First-principles data

[PW6B95-D3(BJ)//ωB97X-D3(BJ)] reaction IrCl₃(g) + SiHCl₃(g) → Ir(SiCl₃)Cl₂(g) + HCl(g) (remark: not checked against measurements; strong spin-orbit coupling is left out): reaction enthalpy at 298 K = -84.4 kJ/mol
[r²SCAN] a-In-Zn-O (cation ratio In:Zn = 1:3), In atom (bonded to 5 O; 3.29 Å from the defect) at an O vacancy with one H 2.4 Å away (charge -1; as H on metal; the missing O was bonded to 1 In and 3 Zn; the metals nearest to the vacant site are In at 1.7 Å, Zn at 1.8 Å, Zn at 2.0 Å, Zn at 2.3 Å and In at 3.3 Å) (remark: not checked against measurements; a learned potential made the glass; it may ionize in a larger cell; metals trap two of the electrons, and in HSE06 such forms are almost never as stable as charge +1; without the cell's charged background, about 0.2 eV higher per unit of positive charge; with the core hole its sign may differ): initial-state In 1s binding-energy shift (relative to its element's mean in the defect-free film) = 0.28 eV, initial-state In 1s binding-energy shift (relative to the same atom without the defect) = 0.14 eV
[r²SCAN] •N≡Ga3 dangling bond with an added F, near the interface of Al₂O₃ on Al₀.₂₅Ga₀.₇₅N(0001), depth 1.2 Å in the Al₀.₂₅Ga₀.₇₅N, N-polar (0001̄) face against Al₂O₃, interface 2 (remark: one site in one model; the site was built around H, so may be tight; a lower structure may be missing; not checked against measurements): binding energy (positive if bound) relative to interstitial F 5.1 Å into the Al0.25Ga0.75N (Fermi level at the VBM of Al0.25Ga0.75N) = 3.07 eV
[r²SCAN] tetragonal (P42/nmc) ZrO2 with Ba on 3.12% of the cation sites and W on 3.12% of the cation sites, stress-free, one quasi-random Zr30BaWO64 cell (remark: not checked against measurements; the tetragonal cell is distorted, and is tetragonal only on average): mean optical permittivity = 5.03